Computed values

vdW-DF2 gives ZrCp(NMe2)3 adsorbed on bare Ru(0001) (coverage 0.99 per nm², intact) (remark: the same calculation in r2SCAN+rVV10 missed its lab check; partly dissociated, with a bond stretched by over 18%) an adsorption energy (negative if bound) of -1.05 eV. r2SCAN predicts that W diffusion along the coincidence interface of Ru(0001) with Ti(0001) (matched at 16:13 surface cells, rotated by 13.9°, Ti strained by 2.2% and 2.2%) (remark: this method missed its lab check; an idealized interface; metastable, as the host can rebuild around the defect) has an activation energy including any defect formation (along [2-1-10]) of 3.48 eV, an activation energy including any defect formation (along [01-10]) of 3.48 eV, an activation energy in the easiest direction minus the bulk's of -1.79 eV and an activation energy in the easiest direction minus the bulk's, plus the segregation energy of -1.91 eV. ωB97M-V//r²SCAN+rVV10 gives the reaction Zr* + 4 F* + 2 H(Me2amd)(g) → Zr vacancy + ZrF2(Me2amd)2(g) + 2 HF(g) (Me2amd = N,N'-dimethylacetamidinate) at a top Zr atom (originally bonded to 6 F; already out on the surface, 6.4 Å from its lattice site) on fluorinated monoclinic ZrO2(-111), with 18.0 F per nm² (in a rebuilt form of the surface, 1.33 nm² cell) (remark: r2SCAN+rVV10 missed its lab check on which materials etch; the last uptake includes an O atom's return to its site; the surface has many rebuilt forms, and lower ones may exist; the surface is metastable, as it has a lower form) an overall reaction energy per atom removed of 3.27 eV. PBE0-D4//rev-vdW-DF2 predicts that solid-phase Mn(C₉H₉S)(CO)₃ (molecular crystal, space group P21/m, 2 formula units per primitive cell) (remark: the same calculation in rev-vdW-DF2 missed its lab check on differences between like compounds) has a static sublimation energy (no vibrations) of 98.6 kJ/mol, a sublimation enthalpy at 298 K of 93.3 kJ/mol and a D4 dispersion part of the static sublimation energy of 104.6 kJ/mol. HSE06 on r²SCAN geometries predicts that a Ga atom (with a share of the trapped electrons; neighbours O at 1.90, 1.97 and 2.02 Å; nearest metal In at 3.17 Å; 1.74 Å from the defect) at an O vacancy (charge 0; the missing O was bonded to 1 In and 2 Ga; nearest metals Ga at 1.7 Å, Ga at 2.0 Å, In at 2.4 Å, In at 2.9 Å and Ga at 3.7 Å) in amorphous In-Ga oxide (In:Ga = 2:1) (remark: such values missed their lab check; a learned potential made the glass; it may ionize in a larger cell) has a quadrupole coupling C_Q of ⁷¹Ga of -17.1 MHz and a field-gradient asymmetry η of 0.75. HSE06 gives the Cu_Y defect in C-type Y₂O₃ (charge +2, spin 1, on the Y site with 6 O at a mean 2.28 Å, about C1 symmetry, nucleus: O with 1 Cu at 1.88 Å and 3 Y at 2.29 to 2.40 Å, 3.05 Å from the atom with the most spin) (remark: a lower, rearranged state exists) an isotropic ¹⁷O hyperfine coupling a of -1.13 MHz, an axial ¹⁷O hyperfine coupling b (A∥ = a + 2b) of -2.12 MHz, a quadrupole coupling eQVzz/h of ¹⁷O of -7.09 MHz, a field-gradient asymmetry η of 0.24, a net spin on the atom (in its Voronoi cell) of 0.022 electrons and a net p spin on the atom (in its PAW sphere) of 0.020 electrons. harmonic transition-state theory on r²SCAN+rVV10//rev-vdW-DF2 predicts that the reaction C2H2* → 2 CH* on Al-terminated θ-CuAl2(001) precovered with 5.5 N per nm² (1.46 nm² cell) (remark: the same calculation in rev-vdW-DF2 missed its lab check on clean surfaces' barriers; the surface itself rearranges; the layer rearranges into a higher form than its reference, and a lower one may exist; an adsorbed state may be short-lived; the barrier may be too high, as the path starts above the reactants' lowest state) has a log10 of the forward rate constant in s⁻¹ (200 °C) of 2.8, a log10 of the forward rate constant in s⁻¹ (300 °C) of 4.6 and a log10 of the forward rate constant in s⁻¹ (400 °C) of 5.8. RPBE predicts that an individual Mn atom on an uncovered RuAl(110) substrate (unreacted with the surface) (remark: the same calculation in r2SCAN+rVV10 missed its lab check) has a binding energy against the free atom (positive if bound) of 2.96 eV. HSE06 predicts that Ti on Zr's site next to interstitial F in monoclinic ZrO2 (space group P21/c) (charge -2, spin 1/2, about C1 symmetry, nucleus: O with 1 Ti at 1.97 Å and 2 Zr at 2.06 to 2.10 Å, 1.97 Å from the atom with the most spin) has a principal ¹⁷O hyperfine value (smallest in size) of 2.75 MHz, a principal ¹⁷O hyperfine value (middle in size) of 3.74 MHz, a principal ¹⁷O hyperfine value (largest in size) of 4.48 MHz and a core-polarization part of the isotropic ¹⁷O hyperfine coupling of -1.66 MHz. r²SCAN on HSE06 geometries predicts that the N_B–Hᵢ center in h-BN (space group P6₃/mmc) (at the measured lattice, charge -2, spin 1/2, about C1 symmetry, nucleus: N with 1 N at 1.35 Å and 2 B at 1.50 to 1.56 Å, part of the defect and with the most spin) (remark: in a test radical the isotropic part was over 25% off the all-electron value) has an isotropic ¹⁴N hyperfine coupling a of 37.0 MHz and an axial ¹⁴N hyperfine coupling b (A∥ = a + 2b) of 28.6 MHz. HSE06 on r²SCAN geometries gives an O atom (bonded to 1 In and 2 Ga at 1.82 to 2.11 Å) in a-In–Ga–Zn–O with cation ratio In:Ga:Zn = 1:4:1 (defect-free, quenched sample 5) (remark: such values missed their lab check; a learned potential made the glass) a quadrupole coupling C_Q of ¹⁷O of 5.02 MHz. ωB97M-V/C-PCM//B3LYP-D4 predicts that the cleavage by aqueous H₃PO₄ of the Ti–N bond in a TiF₃-NH₂ cluster modeling the oxidized surface of titanium nitride (3 further explicit waters, etchant at 1 mol/L, a path on which the metal first binds the new group) (remark: this method missed its lab check; includes the metal's uptake of water; the metal may hold too few waters) has a Gibbs energy of the product complex relative to the separated reactants (25 °C) of -147.9 kJ/mol.